## Na3CoO3 (P-1), (11-2) surface, ending in Na over O, from the bulk band edges
r2SCAN+U results
valence band maximum below the vacuum level: 3.9 eV